DFT results

* Al1 K1 S2 in R-3m: GGA-PBEsol elastic Debye temperature 442.8 K
* Ag1 Au1 Cs2 S4 Ti1 in C222: rSCAN calculated band gap 1.57 eV
* Eu2FeH6 in Fm-3m, +1% biaxial strain in the (001) plane, other dimensions held: GGA-PBEsol magnetic moment 1.56 μB per atom
* Al1 B2 N3 in P63mc: r²SCAN (remark: without LO-TO splitting) highest zone-center phonon 1257 cm⁻¹
* rhombohedral PbZrO3 in R3m: r2SCAN+rVV10 calculated smallest direct gap 3.469 eV
* C1 Ge1 Si5 Sn1 in Pmm2, +2.25% shear, axes [001] and [010]: PET-MAD-S 1.6 (machine-learned potential) energy relative to the unstrained cell 2.082 meV/atom, shear stress 1.589 GPa
* Fe2 I1 Li1 O6 in R3, fixed LiNi2IO6 cell: GGA-PBEsol lowest optical phonon at the zone centre (negative if imaginary) 132.1 cm⁻¹
* Co1 Fe2 Ir6 Zr3 in C2/m: PET-OMat-S (machine-learned potential) formation energy -0.52 eV per atom
* Al1 Mg4 in Immm: GGA-PBEsol bulk modulus 43 GPa
* ordered Ba0.25Ca0.75Se in P4/mmm, 6 GPa: r²SCAN static dielectric constant 11.8
* N4 Sc1 Zr3 in Pm-3m: HSE volume 11.7 Å³ per atom
* CsRbNa2S2 in P4mm: PBEsol+D4 elastic constant C13 19.13 GPa, elastic constant C33 36.73 GPa, elastic constant C44 10.04 GPa, Poisson's ratio (Hill average) 0.288, longitudinal speed of sound in a polycrystal 3.529 km/s, transverse speed of sound in a polycrystal 1.925 km/s
* Li3 S4 Sb1 in I-42m: HSE calculated band gap 3.40 eV
* Al1 B1 N2 in R3m, 3 GPa: B1WC calculated smallest direct gap 5.283 eV
* Ba2BiNbO6 in C2/m: MACE-MPA-0 (machine-learned potential) shear modulus (Hill average) 29.47 GPa, Young's modulus (Hill average) 82.01 GPa, Poisson's ratio (Hill average) 0.391, longitudinal speed of sound in a polycrystal 4.926 km/s, transverse speed of sound in a polycrystal 2.082 km/s, elastic Debye temperature 275.7 K
* AlB2-type HfB2 in P6/mmm: WC lowest optical phonon at the zone centre (negative if imaginary) 446.5 cm⁻¹
* Li3 Nb1 Se1 Te3 in R3m: r²SCAN (remark: without LO-TO splitting) highest zone-center phonon 318 cm⁻¹
* Mn3 Pt2 in P4/mmm, +2% axial strain along [100] at fixed cross-section: WC (remark: not the ground state; doubtful) density of states within about 0.2 eV of the Fermi level 0.687 states/eV per atom, spin polarisation near the Fermi level 8.60 %, largest spin moment on one atom 3.879 μB
* C1 Ge2 Pb2 Sn1 in I-4m2, +5.4% shear, axes [001] and [110]: PBEsol+D3(BJ) calculated band gap 0.00 eV
* ordered Ti0.5Zr1.5Ga in Fmm2: TASK density of states within about 0.2 eV of the Fermi level 0.857 states/eV per atom
* Br6 Cu2 Th1 in P-31m: MACE-MPA-0+D3(BJ) (machine-learned potential) lowest optical phonon at the zone centre (negative if imaginary) -40.13 cm⁻¹
* Cu2 Ge2 Sc1 Y1 in P3m1, fixed YScAu2Ge2 cell: r²SCAN lowest optical phonon at the zone centre (negative if imaginary) 75.23 cm⁻¹
* Ag1 Ca1 In1 Zn1 in F-43m: GGA-PBEsol elastic constant C44 34.93 GPa, Poisson's ratio (Hill average) 0.326, longitudinal speed of sound in a polycrystal 3.659 km/s, transverse speed of sound in a polycrystal 1.859 km/s, elastic Debye temperature 227.6 K
* S2 Se4 V2 Zr1 in C2: rVV10 lowest optical phonon at the zone centre (negative if imaginary) 82.30 cm⁻¹